Computed values

[harmonic transition-state theory on RPBE//rev-vdW-DF2] CH₃OH* → CH₂OH* + H* on the Al-terminated θ-CuAl₂(001) surface: decadic logarithm of the forward rate coefficient in s⁻¹ at 200 °C = -4.2, decadic logarithm of the forward rate coefficient in s⁻¹ at 300 °C = -1.4, decadic logarithm of the forward rate coefficient in s⁻¹ at 400 °C = 0.7, base-10 logarithm of the per-site reverse rate constant in s⁻¹ at 300 °C and unit coverages = 1.4, log10 of the reaction probability per gas-surface collision at 300 °C = -15.2
[harmonic transition-state theory on optB88-vdW//rev-vdW-DF2] TiI₄* decomposition to TiI₃* + I* on the Si termination of C49-TiSi₂(021) in the a < c < b cell setting (remark: the same calculation in rev-vdW-DF2 missed its lab check on barriers; the saddle has no imaginary mode on a rigid slab; the surface itself rearranges; it probably has a faster way to split): base-10 logarithm of the per-site reverse rate constant in s⁻¹ at 300 °C and unit coverages = 6.8, log10 of the reaction probability per gas-surface collision at 300 °C = 0.0
[r²SCAN-D4/SMD//B3LYP-D4 with 12 explicit outer waters] ligand exchange reaction [Ga(H₂O)₆]³⁺ + CH₂N₅⁻ → [Ga(CH₃N₅)(OH)(H₂O)₄]²⁺ + H₂O in water, ligand, in any protonation state: 5-aminotetrazolate (remark: the same calculation in ωB97M-V/SMD missed its lab check; the method's mean absolute error on like measurements is 1.9 log units): log10 K_assoc at T = 25 °C = 4.8
[RPBE//rev-vdW-DF2] reaction 9/2 Mo(s) + CH3CH2OH(g) → 2 Mo2C(s) + 1/2 MoO2(s) + 3 H2(g) (remark: not checked against measurements): reaction energy from total electronic energies = -0.39 eV, reaction free energy ΔG(T = 200 °C, p_i = 1 bar for each gas) = -1.92 eV, reaction free energy ΔG(T = 300 °C, p_i = 1 bar for each gas) = -2.10 eV, reaction free energy ΔG(T = 400 °C, p_i = 1 bar for each gas) = -2.29 eV
[r²SCAN+rVV10//rev-vdW-DF2] SiH2N(CH3)2 adsorbed on Si-terminated HfSi(210) (axes b < c < a) (remark: the same calculation in rev-vdW-DF2 missed its lab check): reaction energy of formation from gaseous CH₄, NH₃, SiH₄ and H₂ = -0.04 eV
[LDA] tetragonal ZrO₂ (P42/nmc) whose cation sites are 12.5% La and 6.25% Si and whose O sites are 3.12% vacant for charge compensation, fully relaxed, single Zr₂₆La₄Si₂O₆₂ SQS (remark: not checked against measurements; the tetragonal cell is distorted, and is tetragonal only on average): ⟨ε_∞⟩ = 5.23
[r²SCAN+rVV10] (10-10)-plane 180° domain wall of wz-AgI, zigzag polarity-inversion boundary (IDB*), -3% strain along both axes perpendicular to the polar axis (remark: this method missed its lab check): interfacial expansion normal to the DW = -40 pm
[RPBE] fcc nickel, Ga substitutional (GaNi) (remark: this method missed its lab check): diagonal component of the isotropic elastic dipole tensor, P_11 = P_22 = P_33 (positive for lattice expansion) = 2.7 eV
[LDA] antipolar Pbca polymorph of ZrO₂ with cerium on 12.5% of the metal sites (each cation plane normal to the polar phase's b axis filled before the adjacent one is started), relaxed lattice, Zr₂₈Ce₄O₆₄ simulation cell: shortest axis of the pseudocubic unit cell = 5.049 Å, intermediate pseudocubic lattice parameter = 5.085 Å, longest pseudocubic lattice constant = 5.236 Å
[rev-vdW-DF2//r²SCAN+rVV10] fluorinated α-Al2O3(0001), with 15.3 F per nm², reaction Al* + 3 F* + 3 HCl(g) → Al vacancy + AlCl3(g) + 3 HF(g) at a top Al atom (originally bonded to 3 O and 3 F), 1.37 nm² cell (remark: r2SCAN+rVV10 missed its lab check on which materials etch): overall reaction energy per atom removed = 4.73 eV
[r²SCAN+rVV10] a shorted capacitor of wurtzite GaN (0001) between N-ended MoN(0001) electrodes, 8 cation planes thick, NiAs-type MoN strained to fit the film, abrupt single-domain model (remark: this method missed its lab check; an electrode reconstructed; carriers spilled into the film in r2SCAN+rVV10, so barriers and fields reflect a pinned band edge, not the interface; includes any change in the interface's bonding): Φ_n(P away from electrode) − Φ_n(P toward electrode) = -2.38 eV, switching-induced shift of the electron injection barrier, extrapolated to a thick film (P away from minus toward the electrode) = -2.18 eV, effective screening length λ = -0.072 Å
[r²SCAN+rVV10] Na₂Si₂O₅ in the amorphous state, reaction Si-O + H2O → Si-OH + H-O of one molecule with one Si-O bond, at a representative 1.58 Å Si–O bond, attacked Si coordinated by 4 O, leaving O by 1 Si and 3 Na at 92°, 108° and 132° to the bond (remark: a learned potential made the glass; other bonds change too): ΔE_ZPE (free gas + empty glass → pre-reactive complex) = 0.07 eV